r2SCAN+rVV10 gives the ligand transfer O* + Hhfac → O-H* + hfac*, which hands hfac to a top Ti atom (originally bonded to 5 O) on bare anatase TiO₂(101) (1.55 nm² cell) a r(O-Ti) at the TS, bond formed of 2.19 Å, a r(H-O) at the TS, bond formed of 1.30 Å, a H-O separation at the saddle point (bond broken in the reaction) of 1.12 Å and a lower bound on ν‡, the imaginary frequency at the saddle point of 485 cm^-1.